First-principles data

With DFT (r2SCAN), we obtain for K₄NaHg₃F₁₂ (Im3̄m) a states at the Fermi level per eV per atom of its element (Hg 5d) of 0.61 and a states at the Fermi level per eV per atom of its element (F 2p) of 0.27.

With DFT (r2SCAN), we obtain for LiPa₂PuS₄ (P2/m) a states at the Fermi level per eV per atom of its element (Pa 6d) of 0.23, a states at the Fermi level per eV per atom of its element (Pa 5f) of 0.42, a states at the Fermi level per eV per atom of its element (Pu 6d) of 0.30, a states at the Fermi level per eV per atom of its element (Pu 5f) of 1.99 and a states at the Fermi level per eV per atom of its element (S 3p) of 0.040.

Calculations on Hf2VSi2 (P4/mbm) with DFT (r2SCAN) yield a states at the Fermi level per eV per atom of its element (Hf 5d) of 0.47, a states at the Fermi level per eV per atom of its element (V 3d) of 0.99 and a states at the Fermi level per eV per atom of its element (Si 3p) of 0.061.

With DFT (r2SCAN), we obtain for Sc₄Ru₂PtIn (R3̄m) a states at the Fermi level per eV per atom of its element (Sc 3d) of 0.26, a states at the Fermi level per eV per atom of its element (Ru 4d) of 0.25, a states at the Fermi level per eV per atom of its element (Pt 5d) of 0.085, a states at the Fermi level per eV per atom of its element (In 5s) of 0.029 and a states at the Fermi level per eV per atom of its element (In 5p) of 0.26.

Calculations on NaZn13-type LaCu₁₃ with DFT (r2SCAN) yield a states at the Fermi level per eV per atom of its element (La 5d) of 0.76, a states at the Fermi level per eV per atom of its element (La 4f) of 0.10 and a states at the Fermi level per eV per atom of its element (Cu 3d) of 0.087.

Calculations on YCuGa₃ (I4̄m2) with DFT (r2SCAN) yield a states at the Fermi level per eV per atom of its element (Y 4d) of 0.39, a states at the Fermi level per eV per atom of its element (Cu 3d) of 0.067, a states at the Fermi level per eV per atom of its element (Ga 4s) of 0.011 and a states at the Fermi level per eV per atom of its element (Ga 4p) of 0.14.

With DFT (r2SCAN), we obtain for CoPtCuGa (F4̄3m) a states at the Fermi level per eV per atom of its element (Co 3d) of 0.42, a states at the Fermi level per eV per atom of its element (Pt 5d) of 0.20, a states at the Fermi level per eV per atom of its element (Cu 3d) of 0.15, a states at the Fermi level per eV per atom of its element (Ga 4s) of 0.042 and a states at the Fermi level per eV per atom of its element (Ga 4p) of 0.27.

With DFT (r2SCAN), we obtain for WCo₃Ni₄ (I4/mmm) a states at the Fermi level per eV per atom of its element (W 5d) of 0.65, a states at the Fermi level per eV per atom of its element (Co 3d) of 0.88 and a states at the Fermi level per eV per atom of its element (Ni 3d) of 0.48.

Calculations on Y₄Ir₃Ga (Pmm2) with DFT (r2SCAN) yield a states at the Fermi level per eV per atom of its element (Y 4d) of 0.53, a states at the Fermi level per eV per atom of its element (Ir 5d) of 0.35, a states at the Fermi level per eV per atom of its element (Ga 4s) of 0.026 and a states at the Fermi level per eV per atom of its element (Ga 4p) of 0.77.

With DFT (r2SCAN), we obtain for Cu2AgAl2 (P4/mbm) a states at the Fermi level per eV per atom of its element (Cu 3d) of 0.063, a states at the Fermi level per eV per atom of its element (Ag 4d) of 0.052 and a states at the Fermi level per eV per atom of its element (Al 3p) of 0.25.

Calculations on Co₇Pt (Fm3̄m) with DFT (r2SCAN) yield a states at the Fermi level per eV per atom of its element (Co 3d) of 0.77 and a states at the Fermi level per eV per atom of its element (Pt 5d) of 0.28.

With r2SCAN+rVV10, we obtain for La₈SiSb₅ (I4̄) a states at the Fermi level per eV per atom of its element (La 5d) of 1.50, a states at the Fermi level per eV per atom of its element (La 4f) of 0.14, a states at the Fermi level per eV per atom of its element (Si 3p) of 0.23, a states at the Fermi level per eV per atom of its element (Sb 5s) of 0.010 and a states at the Fermi level per eV per atom of its element (Sb 5p) of 0.16.

With DFT (r2SCAN), we obtain for Pd₅Cu₄In (P4/mmm) a states at the Fermi level per eV per atom of its element (Pd 4d) of 0.19, a states at the Fermi level per eV per atom of its element (Cu 3d) of 0.14, a states at the Fermi level per eV per atom of its element (In 5s) of 0.042 and a states at the Fermi level per eV per atom of its element (In 5p) of 0.27.

With DFT (r2SCAN), we obtain for Sc₅TiCo₆ (Cmmm) a states at the Fermi level per eV per atom of its element (Sc 3d) of 0.28, a states at the Fermi level per eV per atom of its element (Ti 3d) of 0.45 and a states at the Fermi level per eV per atom of its element (Co 3d) of 0.15.

Calculations on Hf₄Rh₇Si₆ (Im3̄m) with DFT (r2SCAN) yield a states at the Fermi level per eV per atom of its element (Hf 5d) of 0.42, a states at the Fermi level per eV per atom of its element (Rh 4d) of 0.36 and a states at the Fermi level per eV per atom of its element (Si 3p) of 0.10.

With DFT (r2SCAN), we obtain for La3YPd12 (P4/mmm) a states at the Fermi level per eV per atom of its element (La 5d) of 0.34, a states at the Fermi level per eV per atom of its element (La 4f) of 0.027, a states at the Fermi level per eV per atom of its element (Y 4d) of 0.28 and a states at the Fermi level per eV per atom of its element (Pd 4d) of 0.058.